First-principles data

wurtzite aluminium nitride, point defect Sr_Al, charge 0, spin 1/2, about Cs symmetry, nucleus: Al with 4 N at 1.87 to 1.90 Å, 4.48 Å from the atom with the most spin, mean of 2 alike / hybrid DFT (HSE06) (remark: the isotropic part lacks core polarization) / isotropic ²⁷Al hyperfine coupling a 4.00 MHz / axial ²⁷Al hyperfine coupling b (A∥ = a + 2b) 1.67 MHz
sapphire (aluminium oxide), La_Al–Zr_Al, charge +2, spin 1/2, about C1 symmetry, nucleus: Al with 6 O at 1.78 to 2.03 Å, 1.97 Å from the atom with the most spin / r²SCAN on HSE06 geometries (remark: the isotropic part lacks core polarization) / isotropic ²⁷Al hyperfine coupling a -11.9 MHz / axial ²⁷Al hyperfine coupling b (A∥ = a + 2b) 0.62 MHz